r2SCAN gives Pb6CdSe7 [I4/mmm] (biaxially strained by -0.5% in the (110) plane) an atomic volume of 28.5 Å^3/atom.

PET-MAD-S 1.6 (machine-learned potential) gives Al2SnSe [I-42d] (biaxially strained by +2% in the (110) plane) an atomic volume of 27.5 Å^3/atom.

PET-MAD-S 1.6 (machine-learned potential) gives HfZrRu2Sb2 [P-4m2] an atomic volume of 20.9 Å^3/atom.

SCAN0 gives AgCuHgSiSe4 [I-4] an atomic volume of 23.7 Å^3/atom.

SOGGA predicts that Ni2AgZn [P4/mmm] (6 GPa) has an atomic volume of 11.9 Å^3/atom.

r2SCAN predicts that CoIrF6 [R-3] (at 3 GPa) has an atomic volume of 11.5 Å^3/atom.

rMS-RPBEl gives KAgC2 [P4/mmm] an atomic volume of 26.5 Å^3/atom.

rVV10 predicts that Zr2S3Te [P3m1] has an atomic volume of 25.1 Å^3/atom.